Calculated properties

A (010) slab of ordered Sc0.8Al0.2N (Immm, orthorhombic) (film 6.7 angstroms in thickness) was studied in r²SCAN, where its specific surface energy equals 1.3 J/m².
Within PBEsol, the (100) surface of TaAs2 (C2/m) (16.2 Å film) is found to have a specific surface energy of 1.7 J/m².
A (010) slab of C1 Si3 Sn2 (Imm2, orthorhombic) (film 5.9 angstroms in thickness) was studied in vdW-DF-cx (remark: doubtful: it includes the strain energy of another functional's geometry), where its specific surface energy equals 1.1 J/m².
Within PET-MAD-S 1.6+D3(BJ) (machine-learned potential), a (110) slab of ordered GaP0.5As0.5 (Pmc21, orthorhombic) (film 6.9 angstroms in thickness) is found to have a specific surface energy of 0.8 J/m².
Within PET-OMAD-S (machine-learned potential), the (100) surface of HfMoN2 (Pnnm) (7.5 Å film) is found to have a specific surface energy of 2.1 J/m².
Within MACE-MPA-0 (machine-learned potential), a (101) slab of Rh1 Zr2 (I4/mcm, tetragonal) (film 6.3 angstroms in thickness) is found to have a specific surface energy of 1.7 J/m².
A (11-20) slab of Ca1 Cd2 P2 (P-3m1, trigonal) (film 4.3 angstroms in thickness) was studied in PET-OMat-S (machine-learned potential), where its specific surface energy equals 0.6 J/m².
A (10-11) slab of rh-In2O3 (film 9.2 angstroms in thickness) was studied in PBEsol (remark: doubtful: it includes the strain energy of another functional's geometry), where its specific surface energy equals 1.5 J/m².
Within PBEsol, the (10-10) surface of Pt2Si (P-62m) (16.9 Å film) is found to have a specific surface energy of 1.8 J/m².
Within PET-OMat-S (machine-learned potential), a (001) slab of Al1 Ru1 (P213, cubic) (film 4.8 angstroms in thickness) is found to have a specific surface energy of 1.8 J/m².
When SiO2 (quartz, P3121) is measured, the mean surface energy is 0.78 J/m² (powder). A (0001) slab of low quartz (SiO2) (film 9.1 angstroms in thickness) was studied in PBE (remark: doubtful: it includes the strain energy of another functional's geometry), where its specific surface energy equals 2.3 J/m².
The (11-20) surface of Si2CGe (R3m) (8.5 Å film) was studied in LDA (remark: doubtful: it includes the strain energy of another functional's geometry), where its specific surface energy equals 0.6 J/m².